{"formula": "SnZrBa₂O₆", "sg": "P4/mmm", "xc": "MACE-MPA-0 (machine-learned potential)", "bulk modulus [GPa]": 141}
{"formula": "Y2Si", "sg": "I4/mcm", "xc": "PBEsol", "bulk modulus [GPa]": 67}
{"formula": "CuAg₂W", "sg": "P4/mmm", "xc": "EAM (force field)", "bulk modulus [GPa]": 146}
{"formula": "TaMo2Pt", "sg": "Ama2", "xc": "PET-MAD-S 1.6 (machine-learned potential)", "bulk modulus [GPa]": 207}
{"formula": "K₄SeTe", "sg": "P4/mmm", "xc": "PBEsol", "bulk modulus [GPa]": 16}
{"formula": "ScMn5", "sg": "F-43m", "xc": "PBEsol", "remark": "not the ground state", "bulk modulus [GPa]": 192}
{"formula": "Ag₄Sr₃BaSb₄", "sg": "C2/m", "xc": "PET-OMat-S (machine-learned potential)", "bulk modulus [GPa]": 40}
{"formula": "Sr2TeH2", "sg": "I4/mmm", "xc": "PBEsol", "bulk modulus [GPa]": 39}
{"formula": "AgCuSc", "sg": "I4mm", "xc": "PET-OMat-S (machine-learned potential)", "bulk modulus [GPa]": 93}
{"formula": "Pt₂ReTi₃", "sg": "P4/mmm", "xc": "HSE06", "bulk modulus [GPa]": 225}
{"formula": "Rh₃CuSc₂Si₄", "sg": "C222", "xc": "PBEsol", "bulk modulus [GPa]": 166}
{"formula": "ZrHf2CN2", "sg": "Imm2", "xc": "PBEsol", "bulk modulus [GPa]": 266}
{"formula": "Hg6S5Se", "sg": "P31m", "xc": "Stillinger-Weber (force field)", "bulk modulus [GPa]": 65}
{"formula": "CoFeCaP₂", "sg": "I-4m2", "xc": "HSE06", "bulk modulus [GPa]": 131}
{"formula": "PbBaSe₂", "sg": "P4/mmm", "xc": "PBEsol", "bulk modulus [GPa]": 46}
{"formula": "Al₂InSb₃", "sg": "I-4m2", "xc": "PBEsol", "bulk modulus [GPa]": 50}